| formula | symmetry | system | method | remark | result |
|---|---|---|---|---|---|
| amorphous InGaZnO4 (cooled at 270 K/ps) | - | O atom (bonded to 4 In at 2.18 to 2.27 Å), defect-free, quenched sample 3 | r²SCAN with semicore states | such values missed their lab check; a learned potential made the glass | NQCC C_Q for ¹⁷O -3.53 MHz |
| [Mn(C2H8N2)(H2O)4]2+ cation in aqueous media | - | octahedral, sextet, ligand bound by 2 amine N; ligand, in any protonation state: ethylenediamine | ωB97M-V/SMD//B3LYP-D4 with no outer waters | - | orbital energy of the HOMO -8.890 eV; lowest virtual orbital energy ε_L (possibly a diffuse state) 0.456 eV; implicit-solvent free energy of solvation -824.2 kJ/mol; dipole moment in the center-of-mass frame 2.41 D |
| monoclinic HfO2 | P21/c | vanadium (V, which isn't a vacancy) on Hf's site, net spin 1 μB at charge 0 and 2 μB at charge -1 | HSE06 | the host also self-traps holes; such barriers missed their lab check, and real ones can be far lower | Marcus activation energy for hole capture by the defect in charge state -1 0.40 eV |
| silylation channel of the gas-phase TaCl5 + Si2Cl6 reaction leading to Ta(SiCl3)Cl4 + SiCl4 | - | - | transition-state theory with Eckart tunneling on ωB97M-V//ωB97X-D3(BJ) | not checked against measurements; a far lower saddle may exist | log10 of the per-collision reaction probability at 100 °C in the high-pressure limit -30.5; log10 of the per-collision reaction probability at 200 °C in the high-pressure limit -25.3; log10 of the per-collision reaction probability at 300 °C in the high-pressure limit -22.0; log10 of the per-collision reaction probability at 400 °C in the high-pressure limit -19.6 |
| zirconium orthosilicate | I41/amd | Gd at the Si position | DD-RSH-CAM | this method missed its lab check; 4f levels left out | double donor level (+1/+2) above E_v 2.29 eV; double donor level (+1/+2) below E_c 5.68 eV |
| Si occupying Ru sites at the coincidence-lattice interface of RuAl(110) against N-terminated TiN(111) | - | substitution at the most open Ru site, coverage one solute per 1.64 nm², 13 and 21 surface cells matched, relative rotation 11.3°, TiN strained 1.7% and -1.2% | r²SCAN | not checked against measurements; an idealized interface, with no sites tried inside the TiN | segregation energy relative to a substitutional site in bulk RuAl (negative = favorable segregation) -0.21 eV |
| regular network Zn-O bond near the interface of a-InGaZn4O7 with an a-HfO2 overlayer | - | 0.2 Å into the amorphous HfO2 from interface 1, total charge 0, reaction: among the atoms of Zn-O + HF, a step that breaks Zn-O, Zn-O, Hf-O, Hf-F, Hf-O, Hf-O, Hf-F, Hf-O and O-H and forms Ga-O, Hf-O, Hf-O, Hf-O, Hf-F, Hf-F and O-H | HSE06 + transition-state theory with a kT/h prefactor | one path at one site in one model; a more direct path may be much lower; not checked against measurements | common logarithm of the forward rate coefficient in s⁻¹, with zero-point correction, at 125 °C -7.3; common logarithm of the forward rate coefficient in s⁻¹, with zero-point correction, at 400 °C 1.2; log10 of the ZPE-corrected reverse rate constant in s⁻¹ at 125 °C -2.4; log10 of the ZPE-corrected reverse rate constant in s⁻¹ at 400 °C 4.1 |
| hydroxylated monoclinic ZrO2(-111), with 4.5 bridging OH per nm² | - | surface Zr atom (bonded to 6 O, and to N of the adsorbate; 1.5 Å below the adsorbate-free surface's top heavy atom; one of 2 alike) beside the adsorbed product of the step O-H* + Hf(NEtMe)4 → O-Hf(NEtMe)3* + HNEtMe, coverage 0.75 per nm² | r²SCAN ΔSCF on r²SCAN+rVV10 geometries | its lab check passed, but had no case like this; its calibration, in a metal, may not carry over; the product may have lower forms; less sure for a transition metal in a compound | Zr 3d5/2 binding energy (referenced to the vacuum level of the adsorbate-free surface, calibrated to one measured line) 186.07 eV |